DFT results

crystal & space group & theory & result \\
\hline
Cd$_2$Hg$_2$SeTe$_3$ & P3m1 & PBEsol & elastic constant C$_{44}$ 11.19 GPa; Poisson's ratio from the Hill-averaged bulk and shear moduli 0.359; longitudinal wave velocity of the polycrystalline aggregate 2.979 km s⁻¹; transverse sound velocity v$_t$ of the polycrystalline aggregate 1.397 km s⁻¹; Debye temperature Θ$_D$ from the average sound velocity 145.9 K \\
Bi$_2$ScKO$_6$ & R3 & SevenNet-0 (machine-learned potential) & elastic constant C$_{44}$ 37.56 GPa; Poisson's ratio from the Hill-averaged bulk and shear moduli 0.315; longitudinal wave velocity of the polycrystalline aggregate 4.602 km s⁻¹; transverse sound velocity v$_t$ of the polycrystalline aggregate 2.392 km s⁻¹; Debye temperature Θ$_D$ from the average sound velocity 319.8 K \\
In$_2$CdGeP$_4$ & I$\bar{4}$2m & MACE-MPA-0 (machine-learned potential) & elastic constant C$_{44}$ 34.47 GPa; Poisson's ratio from the Hill-averaged bulk and shear moduli 0.330; longitudinal wave velocity of the polycrystalline aggregate 4.735 km s⁻¹; transverse sound velocity v$_t$ of the polycrystalline aggregate 2.387 km s⁻¹; Debye temperature Θ$_D$ from the average sound velocity 272.9 K \\
AgGdGe & P6$_3$/mmc & PET-OMat-S (machine-learned potential) & elastic constant C$_{44}$ 44.93 GPa; Poisson's ratio from the Hill-averaged bulk and shear moduli 0.252; longitudinal wave velocity of the polycrystalline aggregate 3.927 km s⁻¹; transverse sound velocity v$_t$ of the polycrystalline aggregate 2.262 km s⁻¹; Debye temperature Θ$_D$ from the average sound velocity 266.6 K \\
Pd$_6$MnAl & P4/mmm & MACE-MPA-0 (machine-learned potential) & elastic constant C$_{44}$ 79.33 GPa; Poisson's ratio from the Hill-averaged bulk and shear moduli 0.347; longitudinal wave velocity of the polycrystalline aggregate 4.604 km s⁻¹; transverse sound velocity v$_t$ of the polycrystalline aggregate 2.226 km s⁻¹; Debye temperature Θ$_D$ from the average sound velocity 300.8 K \\
Bi$_3$Hg$_4$Rb & P4/mmm & SevenNet-l3i5 (machine-learned potential) & elastic constant C$_{44}$ 5.54 GPa; Poisson's ratio from the Hill-averaged bulk and shear moduli 0.415; longitudinal wave velocity of the polycrystalline aggregate 1.946 km s⁻¹; transverse sound velocity v$_t$ of the polycrystalline aggregate 0.741 km s⁻¹; Debye temperature Θ$_D$ from the average sound velocity 76.69 K \\
SnGe3Si6 & I-4m2 & PET-OMAD-S (machine-learned potential) & elastic constant C$_{44}$ 49.63 GPa; Poisson's ratio from the Hill-averaged bulk and shear moduli 0.269; theoretical Vickers hardness (H$_v$, empirical model) 6.114 GPa; longitudinal wave velocity of the polycrystalline aggregate 5.797 km s⁻¹; transverse sound velocity v$_t$ of the polycrystalline aggregate 3.258 km s⁻¹; Debye temperature Θ$_D$ from the average sound velocity 385.3 K \\
CeS & Fm-3m & PBEsol & elastic constant C$_{44}$ 28.72 GPa; Poisson's ratio from the Hill-averaged bulk and shear moduli 0.267; longitudinal wave velocity of the polycrystalline aggregate 5.163 km s⁻¹; transverse sound velocity v$_t$ of the polycrystalline aggregate 2.909 km s⁻¹; Debye temperature Θ$_D$ from the average sound velocity 344.3 K \\
Pb$_4$Fe & P4/mcc & PET-OMat-S (machine-learned potential) & elastic constant C$_{44}$ 13.64 GPa; maximum phonon frequency at Γ (simulation cell) 163.5 cm^-1; Poisson's ratio from the Hill-averaged bulk and shear moduli 0.305; longitudinal wave velocity of the polycrystalline aggregate 2.080 km s⁻¹; transverse sound velocity v$_t$ of the polycrystalline aggregate 1.102 km s⁻¹; Debye temperature Θ$_D$ from the average sound velocity 120.7 K \\
OsNaCsO$_4$ & I$\bar{4}$ & PBEsol & elastic constant C$_{44}$ 3.49 GPa; Poisson's ratio from the Hill-averaged bulk and shear moduli 0.352; longitudinal wave velocity of the polycrystalline aggregate 2.362 km s⁻¹; transverse sound velocity v$_t$ of the polycrystalline aggregate 1.128 km s⁻¹; Debye temperature Θ$_D$ from the average sound velocity 132.8 K \\
Rh$_2$SrBa$_3$O$_9$ & P$\bar{3}$m1 & PET-OMat-S (machine-learned potential) & elastic constant C$_{44}$ 52.00 GPa; Poisson's ratio from the Hill-averaged bulk and shear moduli 0.265; longitudinal wave velocity of the polycrystalline aggregate 4.997 km s⁻¹; transverse sound velocity v$_t$ of the polycrystalline aggregate 2.827 km s⁻¹; Debye temperature Θ$_D$ from the average sound velocity 370.3 K \\
Be2Zn5Se2Te5 & R3m & PET-OMat-S (machine-learned potential) & elastic constant C$_{44}$ 22.60 GPa; Poisson's ratio from the Hill-averaged bulk and shear moduli 0.282; longitudinal wave velocity of the polycrystalline aggregate 3.957 km s⁻¹; transverse sound velocity v$_t$ of the polycrystalline aggregate 2.181 km s⁻¹; Debye temperature Θ$_D$ from the average sound velocity 244.4 K \\